First-principles data

compound & symmetry & system & theory & remark & result \\
\hline
CH$_{2}$CHCH$_{2}$/NiSi$_{2}$(111) (Si-terminated) & - & - & rev-vdW-DF2 & - & net QTAIM charge on the adsorbate -1.62 e; adsorption-induced work function shift Δφ for a surface area of 1.15 nm² per adsorbate -0.35 eV; top harmonic vibrational frequency of the adsorbed species 2969 1/cm \\
HfZrO$_{4}$ (HZO) & Pc & substitutional platinum on the hafnium site (PtHf), total magnetization (μB): 0 for q = -2, 1 for q = -3, metastable minimum for q = -2 & HISS & it has rearranged away from the named sites; one charge is never the lowest (negative U); this method missed its lab check & trap level E$_{t}$ − E$_{v}$ (3-/2-) 4.83 eV; trap depth E$_{c}$ − E$_{t}$ (3-/2-) 1.67 eV \\
ZnInGaO$_{4}$ (indium gallium zinc oxide) & R3m & substitutional sodium on the gallium site (NaGa), Δμ$_{i}$ = 0 for all elements, relative to the elemental phases & HSE06 & not checked against measurements & formation energy (E$_{F}$ = E$_{g}$/2) 4.69 eV; favored charge state for the Fermi level at the gap center -2 e; E$_{f}$(q = 0, E$_{F}$ = E$_{VBM}$) 5.86 eV; E$_{f}$(q = -1, E$_{F}$ = E$_{VBM}$) 6.33 eV; E$_{f}$(q = -2, E$_{F}$ = E$_{VBM}$) 7.74 eV \\
Bi atom adsorbed on the surface of a freestanding 1T-PtS$_{2}$ monolayer & - & - & r²SCAN+rVV10 & such values missed their lab check & trap level E$_{t}$ − E$_{v}$ (+/2+) -0.51 eV; trap depth E$_{c}$ − E$_{t}$ (+/2+) 2.57 eV; (+2/+1) charge transition level relative to the vacuum level -7.19 eV; acceptor ionization energy (-/0) 1.54 eV; trap depth E$_{c}$ − E$_{t}$ (-/0) 0.52 eV; (0/-1) charge transition level relative to the vacuum level -5.14 eV \\